Calculated properties

1. Ge$_{4}$Se$_{3}$S in P-1, #2, point defect Mo$_\text{Ge}$, ordered alloy, Wyckoff position 2i with 1 S and 2 Se neighbors at an average distance of 2.53 Å: r2SCAN+rVV10 with HSE06 band edges (remark: such peaks were too low in GaN) emission peak if radiative (electron capture at charge +1) 0.53 eV
2. clean GaAs(110) surface, reaction AsH3(g) → AsH2* + H* (dissociative adsorption; AsH2 goes to the Ga atom and H to the As atom) at two top atoms that face each other across a trough (bare Ga and bare As), 1.35 nm² simulation cell: r2SCAN+rVV10 length of the new As-Ga bond in the product 2.45 Å, length of the new H-As bond in the product 1.51 Å
3. a-In-Zn-O (cation ratio In:Zn = 1:1), O atom (bonded to 1 In and 2 Zn at 1.92 to 2.06 Å), pristine structure from quench run 7: r2SCAN with semicore states (remark: such values missed their lab check; a learned potential made the glass) quadrupole coupling C_Q of ¹⁷O 3.50 MHz
4. gas-phase ion-pair formation e⁻ + Pt(CO)3(SMe2) → Pt(CO)2(SMe2)⁻ + CO⁺ + e⁻: PBE0-D3(BJ)//ωB97X-D3(BJ) (remark: not checked against measurements) thermochemical threshold energy at 0 K 14.24 eV
5. a shorted capacitor of polar (Pca21) Hf0.5Zr0.5O2 (001) between Ti-ended TiN(111) electrodes, 8 cation planes thick, ordered alloy, rock-salt TiN strained to fit the film, abrupt single-domain model, polarization counted from cubic fluorite, with Nb in place of all the outermost cations and 1/2 O added for each outermost cation at its top interface, polarized toward the top interface, at the interface that the polarization points away from: r2SCAN+rVV10 (remark: not checked against measurements) areal density of contacts from the film's O to the electrode's Ti 22.7 per nm², shortest length of contacts from the film's O to the electrode's Ti 2.08 Å, mean length of contacts from the film's O to the electrode's Ti 2.15 Å, areal density of contacts from the film's Zr to the electrode's Ti 12.6 per nm², shortest length of contacts from the film's Zr to the electrode's Ti 2.92 Å, mean length of contacts from the film's Zr to the electrode's Ti 3.42 Å
6. rhombohedral perovskite LaAlO$_{3}$, point defect Bi$_\text{La}$: r2SCAN with HSE06 band edges (remark: a less sure level; a charge may not be stable; such peaks were too low in GaN) emission peak if radiative (hole capture at charge -1) 3.98 eV
7. wurtzite Zn$_{0.67}$Mg$_{0.33}$O(0001) film sandwiched between Ta-terminated TaC(111) electrodes under short-circuit conditions, 8 cation layers thick, ordered alloy with zigzag minority-cation chains, rock-salt TaC strained to match the film, single domain: r2SCAN+rVV10 (remark: the same calculation in HSE06 missed its lab check; an interface reacted; a band edge is near the Fermi level in r2SCAN+rVV10, so carriers may spill into the film) electron barrier (interface that the polarization points away from) 0.03 eV, electron barrier (interface that the polarization points toward) -0.27 eV, hole barrier (interface that the polarization points away from) 2.12 eV, hole barrier (interface that the polarization points toward) 2.42 eV
8. Al(acac)(CH$_{3}$)$_{2}$* → Al(acac)(CH$_{3}$)* + CH$_{3}$* step on molybdenum (321), acac: acetylacetonate: harmonic transition-state theory on rev-vdW-DF2 (remark: this method missed its lab check on barriers) log10 of the forward rate constant in s⁻¹ (200 °C) 12.2, log10 of the forward rate constant in s⁻¹ (300 °C) 12.5, log10 of the forward rate constant in s⁻¹ (400 °C) 12.7, log10 of the backward rate constant in s⁻¹ (300 °C, per site at unit coverages) 8.2
9. reaction Al(CH3)2Cl* → Al(CH3)Cl* + CH3* on Al-terminated θ-CuAl2(001) precovered with 3.8 (Cp) per nm², periodic surface cell of 1.83 square nanometres: RPBE//rev-vdW-DF2 (remark: the barrier may be far too high, as the path may not begin at the reactant's lowest pose; the layer rearranges into a higher form than its reference, and a lower one may exist; the search may have missed a lower arrangement of the layer) energy of the transition state relative to the gas-phase reactant 2.30 eV
10. C in Fd-3m, Rh on C's site, charge 0, spin 1/2, about C3v symmetry: DD-PBE0 on HSE06 geometries net spin on all the C atoms 0.72 electrons, net spin on all the Rh atoms 0.28 electrons
11. Si(100)-(2×1):F with one F on each dimer atom, etch step F(g) → F (on its neighbour Si), with the surface's Si-Si parted (the first reaction of F• near the Si-Si back bond of (*Ge)(*Si)SiF2; once the site has reacted with 1 F2; Ge in place of one of the site's Si neighbours), in-plane supercell area: 1.18 nm2: HSE06-D3(BJ)//r2SCAN+rVV10 with a CCSD(T) cluster correction (remark: not checked against measurements) reaction energy (from the separated reactants to the product) -2.89 eV
12. β-phase Si$_{3}$N$_{4}$ (0001) surface functionalized with fluorine at 6.0 atoms/nm² and NH at 6.0 groups/nm², etch step (*N)2SiF2 + CF4(g) → (*N)SiF3 + *N(CF3) (CF4 breaking the Si-N back bond; once the site has reacted with 1 HF; the site also has a dative bond to *NH2), lateral cell size: 1.50 nm²: RPBE//r2SCAN+rVV10 (remark: r2SCAN+rVV10 missed its lab check on barriers) activation barrier (from the adsorbed state) 3.63 eV, transition-state energy (relative to the separated reactants) 3.81 eV, reverse barrier 2.23 eV, overall barrier (largest rise from any state to a later one) 3.81 eV
13. a-In-Ga-O (cation ratio In:Ga = 1:2), O atom (bonded to 1 In and 3 Ga; to 1 In and 2 Ga without the defect; 2.75 Å from the defect) at an O vacancy holding one H (charge -1; as H on metal; the missing O was bonded to 3 In and 1 Ga; nearest metals Ga at 1.8 Å, In at 2.2 Å, In at 2.4 Å, In at 2.7 Å and Ga at 2.8 Å): HSE06 on r2SCAN geometries (remark: such values missed their lab check; a learned potential made the glass; metals trap two of the electrons, and in HSE06 such forms are almost never as stable as charge +1; includes a lasting rearrangement of the glass) quadrupole coupling C_Q of ¹⁷O 2.68 MHz
14. a 4-layer stack of GaS in AbbA BccB CbbC BccB stacking, sites lettered from the bottom, anions in capitals: rev-vdW-DF2 (remark: not checked against measurements; this method probably binds layers somewhat too strongly) interlayer binding energy (per interface) 15.82 meV/Å²
15. AlHF$_{2}$ on Al-terminated NiAl(100): optB88-vdW//rev-vdW-DF2 (remark: the same calculation in rev-vdW-DF2 missed its lab check) adsorption energy (negative if bound) -2.57 eV, formation energy (against Al(s), HF(g) and H2(g)) -5.06 eV
16. 4H-SiC in P63mc, Al on Si's site next to Al on Si's site, on the hexagonal site of Si and the hexagonal site of Si, net spin 1 μB at charge -1 and 0 μB at charge -2: HISS + one-dimensional multiphonon theory with HSE06 coupling (remark: the pair isn't bound at some charges; from an extrapolated curve; near or past the s-wave limit, so it only shows fast capture; such values missed their lab check badly, and real capture can be far faster) direct multiphonon capture cross-section at 300 K (hole capture at charge -2) 2.6e-14 cm²
17. parallel bilayer of CdI2-type ZnCl2 on GaS in AbbA BcA stacking, stacking listed bottom to top, anions in uppercase, layers strained to a common in-plane lattice constant: HSE06 on r2SCAN+rVV10 geometries (remark: not checked against measurements) calculated band gap 3.3 eV
18. 6-cation-layer unsupported (101) slab of anatase TiO$_{2}$ (space group I41/amd), p(2×1), clean surfaces, 2 substitutional Sc at Ti sites with 1 O vacancy per 39 Å² cell, dopants in the middle of the film: one-shot HSE06 on r2SCAN+rVV10 orbitals and geometries (remark: not checked against measurements; one-shot gaps come out too wide in this compound; the k-mesh can miss a band edge) electron affinity (face with the higher vacuum level) 4.14 eV, electron affinity (face with the lower vacuum level) 3.87 eV, calculated band gap (counting any surface states) 4.3 eV
19. wurtzite GaN in P63mc, Mn on Ga's site next to interstitial N, charge -1, spin 2, about Cs symmetry, nucleus: Ga with 4 N at 1.91 to 1.97 Å, 3.26 Å from the atom with the most spin: PBEsol on HSE06 geometries quadrupole coupling eQVzz/h of ⁶⁹Ga -13.5 MHz, net spin on the atom (in its Voronoi cell) 0.010 electrons
20. Ga$_{2}$O$_{3}$ (amorphous), O atom (bonded to 3 Ga; 3.06 Å from the defect) (the higher in coupling of 2 such) at an O vacancy with one H 3.0 Å away (charge -1; as H on metal; the missing O was bonded to 3 Ga; the metals nearest to the vacant site are Ga at 1.5 Å, Ga at 1.8 Å, Ga at 2.3 Å, Ga at 3.2 Å and Ga at 3.5 Å): r²SCAN (remark: such values missed their lab check; a learned potential made the glass; metals trap two of the electrons) quadrupole coupling C_Q of ¹⁷O 4.99 MHz, field-gradient asymmetry η 0.38
21. ferroelectric orthorhombic HfO$_{2}$, Ta$_\text{Hf}$–H$_\text{i}$ center, charge -3, spin 1/2, about C1 symmetry, nucleus: Hf with 8 O at 2.03 to 2.61 Å, 3.65 Å from the atom with the most spin: HSE (remark: the electron may be partly the host's own) net spin on the atom (in its Voronoi cell) 0.005 electrons, net d spin on the atom (in its PAW sphere) 0.004 electrons
22. ferroelectric orthorhombic (Pca2_1) Hf$_{0.5}$Zr$_{0.5}$O$_{2}$(001) sandwiched between ZrN(110) electrodes under short-circuit conditions, NaCl-type ZrN strained onto a cation-ordered film of 8 cation planes, sharp-interface monodomain model, polarization relative to the cubic CaF₂-type structure: PBEsol on r2SCAN+rVV10 geometries (remark: the same calculation in HSE06 missed its lab check; the electrode is strained by up to 6.4%; an electrode reconstructed) electron barrier (interface that the polarization points away from) 0.94 eV, electron barrier (interface that the polarization points toward) 0.70 eV, hole barrier (interface that the polarization points away from) 3.10 eV, hole barrier (interface that the polarization points toward) 3.34 eV
23. amorphous In-Ga-Zn-O (In:Ga:Zn = 1:4:1), H atom (neighbours Ga at 1.67 Å (which has 3 O), Ga at 2.16 Å (3 O); nearest O at 2.35 and 2.43 Å) at an O vacancy with one H 2.2 Å away (charge 0; as H on metal; the missing O was bonded to 3 Ga; the metals nearest to the vacant site are Ga at 1.6 Å, Ga at 1.7 Å, Ga at 2.4 Å, Ga at 3.7 Å and Ga at 3.7 Å): r²SCAN (remark: not checked against measurements; a learned potential made the glass; this form is never the stable one in HSE06) isotropic ¹H hyperfine coupling 635 MHz, principal ¹H hyperfine value (smallest in size) 629 MHz, principal ¹H hyperfine value (middle in size) 633 MHz, principal ¹H hyperfine value (largest in size) 642 MHz
24. a Si vacancy with added H near the interface of Si3N4 on Si(001), 3.8 Å into the Si from interface 1: HISS (remark: one site in one model; shallow levels aren't counted; the passivant doesn't stay bonded at the defect; includes a wider rearrangement of the stack; its rebonding leaves an atom further out short of a bond; a broken-symmetry spin state) stable charge with the Fermi level at the VBM of Si 2 e, stable charge with the Fermi level at the CBM of Si -1 e